Calculated properties

[WC] W3N in No. 182 (remark: doubtful: it includes the strain energy of another functional's geometry): enthalpy of formation = -0.22 eV atom⁻¹